DFT results

[r²SCAN] Zn₄SeS₃ (space group P4̄3m), Alᵢ, chemically ordered alloy (remark: the guest may have taken a host atom's site): Al–S nearest-neighbour bond length for charge +1 = 2.36 Å